Formula  Space group  System  Theory  Remark  Result
Ce₂Ir₃Re  #194  -  DFT-PBE  -  ρ 15.56 g cm⁻³; ΔE vs. competing phases 41 meV per atom; atomization energy per atom 7.04 eV/atom; total DOS at the Fermi energy 1.35 per eV per atom
Fe2Se3  Imm2  -  DFT-r2SCAN  -  enthalpy of formation -0.31 eV/atom
FeTe  P42/mmc  -  DFT-r2SCAN  -  net magnetic moment μ 0.00 Bohr magnetons per atom
AsMgNa  #129  -  DFT-r2SCAN  -  ρ 2.96 g cm⁻³; ΔE vs. competing phases -96 meV per atom; atomization energy per atom 2.68 eV/atom
CuKTe  #194  -  DFT-r2SCAN  -  net magnetic moment μ 0.00 Bohr magnetons per atom
Cs₂HgPt  #164  -  r2SCAN+rVV10  -  average volume per atom 39.3 Å^3/atom
NaPdCrF6  R3  -  r2SCAN+rVV10  the magnetic order is undecided  site magnetic moment (max.) 2.32 μ_B; net magnetization 0.10 T; energy by which FM order is favored over the best competing order -18 meV per magnetic atom
Ca₄O₅Pb  #166  NM calculation  r2SCAN+rVV10  -  enthalpy of formation -2.82 eV/atom
Cr₃O₄Sr  #223  -  DFT-r2SCAN  -  theoretical minimum direct energy gap 1.24 eV
NiHAsO₄·H₂O  #36  -  r2SCAN+U  -  average volume per atom 11.1 Å^3/atom
AgBr₃Ge  #161  -  vdW-DF-cx  -  enthalpy of formation -0.42 eV/atom
BBaRh  #129  -  r2SCAN+rVV10  -  enthalpy of formation -0.46 eV/atom